DFT results

According to r2SCAN+U, Ni4BaO8 (space group R-3m, rhombohedral) has a density of 4.68 g/cm3 and an energy above the convex hull of competing phases of 41 meV atom⁻¹.
At the PBEsol level, NiTi2P2 (space group Pmn21, orthorhombic) shows a density of 5.22 g/cm3 and a total DOS at the Fermi energy of 0.42 per eV per atom.
According to r2SCAN+U, Cr2CsF5 (space group C2/m, monoclinic) has a density of 4.06 g/cm3 and an energy above the convex hull of competing phases of 55 meV atom⁻¹.
According to r2SCAN, CdRuZr2 (space group P4/mmm, tetragonal) has a density of 8.43 g/cm3, an atomization energy per atom of 5.06 eV/atom and a total DOS at the Fermi energy of 0.61 per eV per atom.